Simulation summary

| compound | symmetry | system | method | remark | result |
|---|---|---|---|---|---|
| Si2N2O | Cmc21 | vacancy of N, charge 0, spin 1/2, about C1 symmetry, nucleus: Si with 1 O at 1.62 Å and 3 N at 1.72 to 1.73 Å, 3.04 Å from the atom with the most spin | HSE | a lower, rearranged state exists; the state is in doubt; the isotropic part lacks core polarization | ²⁹Si HFC Axx (principal value of smallest magnitude) -25.1 MHz; middle principal silicon-29 HFC value by magnitude -25.2 MHz; ²⁹Si A-tensor eigenvalue of greatest magnitude -30.7 MHz |
| a 6-atom Bi cluster on bare monoclinic HfO2(-111) | - | lowest form found, unreacted with the surface | HSE06+D3(BJ)//r2SCAN+rVV10 | the same calculation in r2SCAN+rVV10 missed its lab check | island binding energy per atom with respect to well-separated adatoms (> 0 if bound) 1.31 eV; Eb/n relative to isolated gas-phase atoms (positive = bound) 2.49 eV; reaction energy for dissociation into adsorbed fragments of 4 and 2 atoms 0.87 eV |
| near-interface H_i at the GaN(0001)/Al2O3 interface | - | 3.5 Å into GaN from interface 2, N face (000-1) of GaN against Al2O3, bonded to 1 N at charge +1 and to 3 Ga at charge -1 | r²SCAN | one site in one model; the H stays a proton, with its electrons on the stack's own atoms; its depth differs with its charge; the same calculation in HSE06 missed its lab check | effective correlation energy U (negative for negative-U behavior), charge state 0 -2.17 eV |
| clean (111) facet of Cu | - | tetrakis(dimethylamido)hafnium adsorbed on a full inhibitor layer of 3-hexyne (bound by hexyne → C6H9* + ½ H2; 2.7 per nm²), less one molecule per cell,, cell footprint 1.48 nm² | rev-vdW-DF2//r2SCAN+rVV10 | not checked against measurements | energy of molecular adsorption, with negative values meaning bound -0.75 eV |
| wurtzite GaN | - | Ir on the Ga site, spin-polarized, total moment 2 μB at charge state 0 and 3 μB at charge state -1 | r²SCAN | - | configuration-coordinate difference ΔQ between the q = 0 and q = -1 equilibrium geometries 3.04 amu^½ Å; peak atomic displacement for the 0/-1 charge-state pair 0.22 Å |
| sylvanite (AuAgTe4) | - | at the r2SCAN equilibrium geometry, lattice constants ordered b < a < c | GGA-PBEsol | without dispersion, so weakly bound layers or chains may lie too far apart; its Fermi surface is small, so slight doping could change this greatly; it has a gap, or nearly one, in some functional, so may be no metal | average Fermi velocity 3.72 ×10⁵ m/s |
| one adsorbed C atom on the bare (100) surface of TaC | - | - | rev-vdW-DF2 | not checked against measurements | adatom adsorption energy E_ads (gas-phase atom as zero, negative if bound) -6.382 eV |
| Al adatom on the Al-terminated (210) surface of CsCl-type RhAl | - | lowest-energy termination, no surface reconstruction | r²SCAN | not checked against measurements; uses lower magnetic states in which it wasn't relaxed | effective attempt frequency ν* (Vineyard) for migration across [001] 5.9 THz; ν_imag at the saddle point (magnitude), across [001] 2.9 THz |